| formula | space group | system | method | remark | result |
|---|---|---|---|---|---|
| NiCo4Pd | P3m1 | on the lattice of PtCo4Pd | r²SCAN | - | net magnetic moment μ 1.44 Bohr magnetons per atom |
| EuSe2 | I4/mmm | - | r²SCAN | doubtful | density of states within about 0.2 eV of the Fermi energy 1.301 states/eV per atom |
| monoclinic Cr2Fe5Pd3 | P2/m | strained +2.25% in shear between [001] and [010] | r²SCAN | doubtful: the cells may be in different spin or electronic states, so their differences needn't come from the stated change | net magnetic moment μ 2.08 Bohr magnetons per atom |
| trigonal SrGe2Te3 | P-3m1 | - | GGA-PBEsol | - | compression modulus 48 GPa |
| tetragonal La2Y2Ge2O | I4/mmm | - | SevenNet-0 (machine-learned potential) | - | Hill-averaged shear modulus GH 19.10 GPa; Young's modulus (Voigt–Reuss–Hill average) 52.79 GPa; C11 143.7 GPa; C12 77.50 GPa; C13 47.84 GPa; C33 81.75 GPa |
| trigonal Li2CdSTe | P3m1 | under biaxial strain of +1.5% in the (0001) plane | WC | - | hole effective mass (harmonic mean over directions) 0.371 m_0; total energy per atom referenced to zero strain 2.054 meV atom⁻¹; direction-averaged in-plane stress σip (positive for tension) 1.061 GPa |
| monoclinic Sn2MnSe3S3 | Cm | (001)-plane biaxial strain: +1.5%, cell clamped out of plane | DFT-LDA | - | maximum spin magnetic moment on a single atom 3.005 Bohr magnetons |
| orthorhombic Ti2Pt3Ni3 | Pmmm | uniaxial [010] strain of +1%, laterally clamped | GGA-PBEsol | - | total energy per atom referenced to zero strain 1.310 meV atom⁻¹; stress along the uniaxial loading direction (positive for tension) 3.611 GPa |